First-principles data

5-layer stack of MoS2 in AbA BcB CbC BaB AcA stacking, stacking written from the bottom layer up, anion sites capitalized / optB86b-vdW (remark: not checked against measurements) / VB edge position relative to E_vac on the upper side: -5.590 eV / conduction band edge with respect to the vacuum level above the slab: -4.638 eV
α-cristobalite SiO2(101) surface with 4.9 single silanols/nm², etch step (*O)2(*S)SiF + H2O(g) → (*O)2SiF(OH) + *SH (H2O breaking the Si-S back bond; S in place of one of the site's O neighbours), 1.63 nm² supercell / r2SCAN+rVV10 (remark: not checked against measurements) / energy of adsorption before reaction (negative = favourable): -0.63 eV / E(product) − E(separated reactants): 0.27 eV / reaction energy at the most favourable site found (product relative to separated reactants): 0.06 eV
formation of Sn(OH)3(OOH) and Sn(OH)3(NH2) from H2O2 and Sn(OH)3(NHSn(OH)3) in an aqueous medium, 1 mol dm⁻³ in pure water, undissociated forms, no explicit solvent / ωB97M-V/SMD//B3LYP-D4 (remark: checked against only a few measurements) / Gibbs free energy change for the reaction at 25 °C: 1.9 kJ mol⁻¹ / ΔE_rxn (electronic): 15.1 kJ mol⁻¹
CH3Br adsorbed on Mo/N-terminated β-Mo2N(001) / r2SCAN+rVV10//rev-vdW-DF2 (remark: the same calculation in rev-vdW-DF2 missed its lab check) / adsorption energy ΔE_ads (exothermic negative): -0.94 eV / formation energy relative to CH4(g), HBr(g) and H2(g): -0.09 eV